Simulation summary

Formula, Symmetry, Method, Heat of formation [eV/atom], observed
Ac2Cu2I, P-6m2, r2SCAN+rVV10, -0.67, -
Cs3PO4, Pnma, DFT (r2SCAN), -2.35, formation enthalpy -1909 kJ/mol (298 K)
Ti5AlC3H, P3m1, r2SCAN+rVV10, -0.84, -
ScTh₃Si₆, P6/mmm, DFT (r2SCAN), -0.58, -
LiBiSb2, Cmmm, r2SCAN+rVV10, -0.18, -
Sc₂Te₂ICl, P2₁/m, r2SCAN+D4, -1.64, -
ZnSe₇, C2, r2SCAN+rVV10, -0.14, -
BaSb₂S₄, C2/m, r2SCAN+rVV10, -0.95, -
Ga₃Ge₃Mo₂Te₇, P312, r2SCAN+rVV10, -0.27, -
KI₃Cl₂, P2₁/m, DFT (r2SCAN), -0.83, -
BaZnP2, P21/m, r2SCAN+rVV10, -0.83, -
Tl₄PtRbSe₂, P4/mmm, r2SCAN+rVV10, -0.43, -
CdP₄ (cadmium tetraphosphide), P2₁/c, DFT (r2SCAN), -0.14, -
CrBeP4, P2/m, DFT (r2SCAN), -0.17, -
NbTi₂B₄, Immm, DFT (r2SCAN), -0.95, -
Mo2P, Amm2, DFT (r2SCAN), -0.31, -